Simulation summary

At the DFT-r2SCAN level, trigonal Al₆AsP₂Sb₃ (space group P3m1) (under biaxial strain of +3% in the (112̄0) plane) (remark: without LO-TO splitting) shows a highest-frequency Γ mode without LO–TO splitting of 414 1/cm.

At the BEEF-vdW level, CdO (space group P3m1) shows a calculated band gap E_g of 0.0 eV. In the lab, CdO (Fm-3m) shows an optical gap of 2.1 eV (mostly optical gaps, may exceed electronic gap).

At the DFT-HSE06 level, orthorhombic Mo₃NbTaTi (space group Cmm2) shows a D(E) averaged from about 0.2 eV below to about 0.2 eV above E_F of 0.743 states/eV per atom.

At the r²SCAN+rVV10 level, FrFeF6 (space group R-3m) (remark: doubtful) shows a directionally averaged hole effective mass (harmonic mean) of 5.370 m₀.

At the r²SCAN+D3(BJ) level, triclinic Hf₂S₇SeTe₂ (space group P1) shows a directionally averaged hole effective mass (harmonic mean) of 0.255 m₀, a maximum phonon frequency at Γ (simulation cell) of 323.2 1/cm and a HfTeSe₄–HfTeS₄ mixing energy (C2/m endmembers as reference) of -5.120 meV atom⁻¹.

At the evGW0@r²SCAN level, orthorhombic BrCsF₂ (space group Pnnm) (+1.5% (010) biaxial strain, out-of-plane dimension fixed) shows a calculated direct gap E_g,dir of 8.305 eV.

According to DFT-r2SCAN, orthorhombic Ba₂MgS₄Sr (space group Cmmm) (remark: without LO-TO splitting) has a highest-frequency Γ mode without LO–TO splitting of 280 1/cm.

According to DFT-PBEsol, tetragonal Se₃TeY₂ (space group P4̄m2) has a C33 of 144.5 GPa, a C44 of 31.14 GPa, a Voigt-Reuss-Hill Poisson ratio ν_VRH of 0.319, a longitudinal acoustic velocity (polycrystalline average) of 4.346 km/s, a shear sound speed (polycrystalline) of 2.241 km/s and a Debye temperature (elastic) of 260.4 K.